Calculated properties

crystal; symmetry; method; remark; magnetic moment [μ_B/atom]
Ti3O5F; P4/mmm; r²SCAN+rVV10; -; 0.0
B3N3O4Si2; No. 1; r2SCAN meta-GGA; -; 0.0
NbO4Sr2; No. 64; r²SCAN+rVV10; -; 0.0
F4NaSc; No. 9; r2SCAN meta-GGA; -; 0.0
B2Ir4Sn; No. 140; r2SCAN meta-GGA; -; 0.0
BGeLiO4; No. 82; r2SCAN meta-GGA; -; 0.0
ScZr2Sn; P4/mmm; DFT (PBE); -; 0.0
LiCoAs; P-62m; r2SCAN meta-GGA; -; 0.0
SrAs; R-3m; r²SCAN+rVV10; the magnetic order is undecided; 0.0
CaRhIn; Pnma; r2SCAN meta-GGA; -; 0.0
Ba(SCN)2; C2/m; r2SCAN meta-GGA; -; 0.0
C5ScV4; No. 166; DFT (PBEsol); -; 0.0
YCdSn3P5; R3m; r2SCAN meta-GGA; -; 0.0
Ra2PdPt; P-3m1; r2SCAN meta-GGA; -; 0.0
GeSbSe2Br; R3m; r²SCAN+rVV10; -; 0.0
IrF3; R-3c; r2SCAN meta-GGA; -; 0.0
MgSiZn; No. 216; r2SCAN meta-GGA; -; 0.0
NbO5Ta; No. 9; r²SCAN+D4; -; 0.0
Br2Cs2I3La; No. 63; r2SCAN meta-GGA; -; 0.0
F5Na2Ni; No. 83; r²SCAN+U; -; 0.0
Ga2Na; No. 191; r2SCAN meta-GGA; -; 0.0
AcNb2O8Y; No. 82; r²SCAN+rVV10; -; 0.0
Br2K; No. 139; r²SCAN+rVV10; -; 0.0
KCl3·2H2O; No. 2; r2SCAN meta-GGA; -; 0.0
Al2Re8RuSi3; No. 123; r2SCAN meta-GGA; -; 0.0
BaS2Zn; No. 36; r²SCAN+rVV10; -; 0.0
HNa2SbSr; No. 140; r²SCAN+rVV10; -; 0.0
Cs2AgAuCl6; I4/mmm; optB86b-vdW; -; 0.0
Al2LaLuO6; No. 11; r2SCAN meta-GGA; -; 0.0
ReSiP; I4mm; r2SCAN meta-GGA; -; 0.0
Au2BaIn2; No. 62; r2SCAN meta-GGA; -; 0.0
HfZr; Pnma; r2SCAN meta-GGA; -; 0.0